Simulation summary

DFT (r2SCAN) gives O8 Ru3 Ti1 (Immm) ((001)-plane biaxial strain: +1.6%, cell clamped out of plane) a density of states within about 0.4 eV of the Fermi level of 0.658 states/eV per atom and a mean in-plane stress, positive in tension of 9.942 GPa.
DFT (r2SCAN) predicts that Hf1 Mo2 Si2 Zr1 (Pmc21) (+0.8% isotropic strain within the (001) plane) has a volume of 16.8 Å³ per atom.